First-principles data

The reaction Mo(CO)6 → Mo(CO)5* + CO at a full inhibitor layer of bis(dimethylamino)dimethylsilane (bound by SiMe2(NMe2)2 + H* → SiC4H12N* + C2H7N; 2.1 per nm²), less one molecule per cell, on amorphous SiO2 with 4.1 OH per 100 Å² of surface (1.45 nm² supercell, gas pressure 10 Pa) was studied in transition-state theory on r²SCAN+rVV10 (remark: not checked against measurements; one patch of a glass that a learned potential made; the reference layer relaxed to a lower form; the slab has a lower form; with estimated vibrations), where its log10 of the rate constant of desorption of the gaseous product in s⁻¹ (250 °C) equals 12.5 and its log10 of the reaction probability per collision (250 °C) equals -12.6. Al(CH3)3 on copper-covered, Al-terminated θ-CuAl2(001) (Cu coverage 21.9 nm⁻²) (A = 1.46 nm²) was studied in optB88-vdW//rev-vdW-DF2 (remark: the same calculation in rev-vdW-DF2 missed its lab check on clean surfaces; the surface itself rearranges; the layer rearranges into a lower form than its reference; an adsorbed state may be short-lived; the layer has a lower arrangement that the search missed; the layer is metastable), where its adsorption energy (negative if bound) equals -1.55 eV and its change in adsorption energy from the clean surface (positive if weaker) equals -0.52 eV. the SiH2N(C(CH3)(NCH(CH3)2))(CH(CH3)2) surface species on (110)-oriented, Co/Si-terminated CoSi2 was studied in rev-vdW-DF2, where its N-Si bond length within the adsorbate equals 1.89 Å and its longest Si-H bond length within the adsorbate equals 1.50 Å. single Re atom on freestanding monolayer h-BN with a divacancy (adatom binding site, substrate supercell of 70 atoms) was studied in r²SCAN+rVV10, where its highest filled level relative to the vacuum (on the atom's side) equals -4.53 eV and its lowest empty level relative to the vacuum (on the atom's side) equals -3.31 eV. An In atom (bonded to 5 O at 2.09 to 2.20 Å) in underdense amorphous InGaZnO4 of density 5.53 g/cm³ (non-defective cell, melt-quench realization 7) was studied in DFT-r2SCAN (remark: such values missed their lab check, which had only other elements; a learned potential made the glass), where its quadrupole coupling C_Q of ¹¹⁵In equals 294 MHz and its field-gradient asymmetry η equals 0.20. Within r²SCAN on r²SCAN+rVV10 geometries, an O atom (bonded to Ru, and to Ir of the surface; one of 3 alike) of intact adsorbed RuO4 on Ir(111) with a quarter monolayer of O adsorbed at fcc hollows in a (2×2) pattern (adsorbed at a surface density of 0.98 × 10¹⁴ per cm²) (remark: a bond of the surface opens) is found to have a Bader charge of O (ground state) of -0.75 e, a Bader charge of O (with the core hole, counting its charge) of -0.58 e, an adsorbate's gain of Bader electrons with the core hole (which overstates the charge transfer) of 0.87 and a range of the initial-state O 1s shifts over the like atoms (highest less lowest) of 0.10 eV. Within detailed balance with unit sticking on optB88-vdW//rev-vdW-DF2, Al(CH3CH(CH2)CH3)Cl2 adspecies on the (110) surface of Al/Ni-terminated NiAl (remark: the same calculation in rev-vdW-DF2 missed its lab check on binding energies) is found to have a log10 of the desorption rate constant in s⁻¹ (200 °C) of -1.3, a log10 of the desorption rate constant in s⁻¹ (300 °C) of 2.1 and a log10 of the desorption rate constant in s⁻¹ (400 °C) of 4.4. The reaction Rh(HCOO)3* → Rh(HCOO)3(g) at the added Rh atom (originally bonded to 3 Rh) on Rh(111) surface with an adatom (cell area 1.55 nm²) was studied in rev-vdW-DF2//r²SCAN+rVV10 (remark: not checked against measurements; a state may be metastable; its electronic state is in doubt; r2SCAN+rVV10's magnetism here may be an artefact), where its desorption energy of the etch product equals 3.19 eV. a Pt(111)/a-ZrO2/Pt(111) stack (interface no. 2) was studied in DFT-PBEsol (remark: one small model of the interface; the same calculation in HSE06 failed its lab check on electron barriers), where its hole barrier from the Fermi level to the oxide's VBM equals 1.21 eV. Cl at the Σ11 (332)[1-10] symmetric tilt grain boundary in bcc Mo (one solute atom per 0.93 nm²) was studied in DFT-PBEsol (remark: only its sign in r2SCAN was checked against measurements), where its Rice-Wang change in the work of separation per solute atom (negative if embrittling) (solute at its most stable site on either fracture surface) equals -4.35 eV. Within DD-PBE0, interstitial O in amorphous In-Ga-Zn oxide (In:Ga:Zn = 5:1:6) (remark: a learned potential made the glass; not checked against measurements, and a related check on crystals missed) is found to have a standard deviation over sites of the transition level (0/-2) of 0.17 eV and a standard deviation over sites of the transition level above valence band (0/-2) of 0.16 eV. Within RPBE on rescaled r²SCAN geometries, a freestanding 0.48-nm-thick (0001)-oriented thin film of MoP [P-6m2, no. 187] (3-atomic-layer slab, Mo termination on both surfaces, 300 K, current ∥ [11-20]) (remark: not checked against measurements) is found to have a ballistic conductance per width (Fermi level shifted by -0.2 eV) of 8.57 G₀/nm, a ballistic conductance per width (Fermi level shifted by -0.1 eV) of 7.79 G₀/nm, a ballistic conductance per width (Fermi level shifted by +0.1 eV) of 7.92 G₀/nm and a ballistic conductance per width (Fermi level shifted by +0.2 eV) of 8.42 G₀/nm. Within r²SCAN+rVV10, H2S/Si0.5Ge0.5(100)-p(2×2), bare surface, buckled dimers (0.82 intact molecules per nm²) (remark: one random arrangement of the alloy; at best metastable, as a reacted form is lower in r2SCAN+rVV10) is found to have a deformation energy of the surface of 0.19 eV, a deformation energy of the adsorbate of 0.03 eV, an interaction energy of the deformed adsorbate and surface of -1.21 eV, a nonlocal dispersion term of the adsorption energy of -0.15 eV, a zero-point energy change on adsorption of 0.07 eV and a highest harmonic wavenumber of the adsorbate of 2504 cm-1. Within DFT-PBEsol, off-center P on W's site in WSi2 [I4/mmm] (remark: not checked against measurements) is found to have a formation energy relative to that of P's most stable site (extreme W-rich limit, where a native defect costs no energy) of 8.34 eV, a formation energy relative to that of P's most stable site (extreme Si-rich limit, where a native defect costs no energy) of 0.45 eV and a formation energy relative to that of P's most stable site (chemical potentials midway between their two extremes) of 4.40 eV. Within DFT-r2SCAN, Zn at the Si position in Ti5Si3 [P6_3/mcm, no. 193] is found to have a magnetic moment of Zn of 0.0 μB, a relaxation volume of 2.2 Å³, a shortest Zn-Ti distance of 2.59 Å and a shortest Zn-Si distance of 2.99 Å. Within DFT-r2SCAN, interstitial Ar diffusion in diamond cubic Si (path: the lowest for long-range travel, charge 0) (remark: a rival form or path lies close; this method missed its lab check) is found to have a migration volume (positive if pressure raises the barrier) of -0.4 Å³, a slope of the migration barrier with tensile biaxial strain in the (001) plane of 3 meV/%, a slope of the migration barrier with tensile strain under uniaxial stress along [110] (minimum over orientations) of -77 meV/% and a slope of the migration barrier with tensile strain under uniaxial stress along [110] (maximum over orientations) of 79 meV/%. a 5-atom Ag cluster on Ru(0001), with a full layer of H in fcc hollows (lowest-energy structure found, unreacted with the surface) was studied in r²SCAN+rVV10 (remark: this method missed its lab check), where its binding energy per atom against isolated adatoms (positive if bound) equals 0.40 eV, its energy to detach one atom as an isolated adatom equals 0.44 eV, its energy per atom relative to the bulk metal equals 0.77 eV, its binding energy per atom against free atoms (positive if bound) equals 2.40 eV and its energy to split into adsorbed clusters of 3 and 2 atoms equals 0.88 eV. The (10-10) surface plane of Al3Ni2 [P-3m1, no. 164] (outer planes as cut: AlNi/AlNi/Al/AlNi at depths of 0.0/1.2/2.3/3.5 Å, axes: 4.0 × 4.0 × 4.9 Å) was studied in r²SCAN+rVV10//rev-vdW-DF2 (remark: not checked against measurements), where its surface energy (at mid-range chemical potentials) equals 2.49 J/m2. Bis(ethylcyclopentadienyl)ruthenium adsorbed on a full inhibitor layer of pyrrole (bound by pyrrole → C4H4N* + ½ H2; 3.9 per nm²), less one molecule per cell, on pristine TiN(100) (1.78 nm² supercell, gas pressure 10 Pa) was studied in transition-state theory on rev-vdW-DF2//r²SCAN+rVV10 (remark: not checked against measurements; its electronic state is in doubt; the adsorbed precursor has a lower state, perhaps behind a barrier; the inhibitors move aside, over an unknown barrier; with estimated vibrations), where its log10 of the equilibrium fractional coverage by the intact molecule, ignoring reactions (250 °C) equals -6.1. Rh3W [P6_3/mmc, no. 194] (geometry optimized at the r²SCAN level) was studied in DFT-r2SCAN, where its product ρλ of resistivity and mean free path (constant mean free path, along a) equals 11.6 ×10⁻¹⁶ Ω m², its product ρλ of resistivity and mean free path (constant mean free path, along c) equals 8.25 ×10⁻¹⁶ Ω m² and its product ρλ of resistivity and mean free path (constant mean free path, from the conductivity's mean over directions) equals 10.2 ×10⁻¹⁶ Ω m². MgO:Be (rock salt, 4 Be_Mg in 16 f.u.) (P1, one SQS, σij = 0) was studied in r²SCAN+rVV10 (remark: not checked against measurements), where its mean bond length of Be equals 1.593 Å, its shortest bond of Be equals 1.548 Å, its effective coordination number of Be equals 2.9, its largest displacement of Be from its ideal site equals 0.95 Å, its mean bond length of Mg equals 2.079 Å and its shortest bond of Mg equals 1.969 Å. Within ωB97X-D3(BJ), gaseous FeH2(CO)2 (name: dicarbonyldihydridoiron) is found to have a Hirshfeld charge on the Fe atom of 0.14 e, a Hirshfeld charge on each H atom of -0.12 e, a Hirshfeld charge on each carbonyl ligand of 0.05 e, a Hirshfeld spin population on the Fe atom of 2.12, a Hirshfeld spin population on each H atom of -0.02 and a Hirshfeld spin population on each carbonyl ligand of -0.04. A Ga atom (bonded to 4 O at 1.80 to 1.88 Å) in a-In–Ga–Zn–O with cation ratio In:Ga:Zn = 3:1:2 (non-defective cell, melt-quench realization 5) was studied in DFT-r2SCAN (remark: such values missed their lab check; a learned potential made the glass), where its quadrupole coupling C_Q of ⁷¹Ga equals 15.5 MHz and its field-gradient asymmetry η equals 0.67. TaCl4 adsorbed on the (110) facet of Al3Ta with Al as the terminating layer was studied in rev-vdW-DF2 (remark: this method missed its lab check on binding energies; the program warned about an electronic state), where its harmonic free energy of adsorption at 10 Pa (200 °C) equals -1.89 eV, its harmonic free energy of adsorption at 10 Pa (300 °C) equals -1.60 eV and its harmonic free energy of adsorption at 10 Pa (400 °C) equals -1.32 eV. Within r²SCAN ΔSCF, the complex formed by a H interstitial and Ti at the Si position in β-Si3N4 (charge -1, atom: N with 2 Si at 1.65 to 1.69 Å and 1 Ti at 1.91 Å, 1.9 Å from the defect) (remark: such values missed their lab check) is found to have a core-level N 1s binding-energy shift (relative to the same site in the perfect crystal) of -1.81 eV, a core-level N 1s binding-energy shift (relative to the mean over N's sites in the perfect crystal) of -1.71 eV, an initial-state part of the N 1s shift (relative to the same site in the perfect crystal) of -1.46 eV and a final-state (screening) part of the N 1s shift (relative to the same site in the perfect crystal) of -0.35 eV. Within DFT-r2SCAN, Co at the N position in Nb4N3 [I4/mmm, no. 139] (most favorable crystallographically distinct site) is found to have a Bader charge of Co of -1.59 e, a magnetic moment of Co of 0.0 μB, a relaxation volume of 10.4 Å³ and a shortest Co-Nb distance of 2.29 Å. a free-standing (001) film of 6 cation layers cut from anatase (I41/amd) TiO2 (2×2 cell, with 2 × (O added as a peroxide) on each face per 57 Å² cell) was studied in LDA on r²SCAN+rVV10 geometries (remark: not checked against measurements; these methods wrongly put other TiO2 phases below rutile), where its energy relative to the bulk rutile (P42/mnm) phase and free O2 at 0 K equals 285.7 meV per cation and its energy of the crystal that it was cut from relative to the bulk rutile (P42/mnm) phase equals -35.8 meV per cation. *SiFCH3 → *CH3 + *SiF on the Si-terminated (112) facet of tetragonal-phase MoSi2 was studied in rev-vdW-DF2, where its C-Si distance in the transition state (breaking bond) equals 2.12 Å, its magnitude of the transition state's imaginary frequency (rigid slab) equals 175 cm-1, its net Bader charge on the adsorbate in the transition state equals -0.29 e and its zero-point correction to the forward barrier equals -0.05 eV. Within rev-vdW-DF2, the CH3CHO/W(110) adsorption system (remark: this method missed its lab check on binding energies) is found to have a harmonic free energy of adsorption at 10 Pa (200 °C) of -0.88 eV, a harmonic free energy of adsorption at 10 Pa (300 °C) of -0.61 eV and a harmonic free energy of adsorption at 10 Pa (400 °C) of -0.33 eV. an O vacancy with added F near the interface of amorphous Al2O3 on amorphous In3GaZn2O8 (1.3 Å into the amorphous In3GaZn2O8 from interface 1) was studied in DFT-r2SCAN (remark: one site in one model; shallow levels aren't counted), where its stable charge across the gap of amorphous In3GaZn2O8 equals 1 e. Within DFT-r2SCAN, V_O defect in the interface region of a-HfO2 on a-InGa3Zn2O8 (5.5 Å into the amorphous HfO2 from interface 2, total charge 0, reaction: the O vacancy + H2 → 2 H on its cations) (remark: one path at one site in one model; the H2 is bound to the site; may include a change elsewhere in the stack; not checked against measurements) is found to have an energy of the final state relative to the neutral site alone and H2 in the gas of -1.41 eV. Within r²SCAN+rVV10, Pca2_1 Hf0.5Zr0.5O2:(La,Ge) with 6.25% La and 3.12% Ge on the cation sublattice and 1.56% charge-compensating V_O on the O sublattice (0 GPa, Zr15Hf14La2GeO63 quasirandom supercell, single configuration) is found to have a volume per cation site of 34.37 Å³ and a mean polar displacement of the anions from their fluorite sites of 0.243 Å.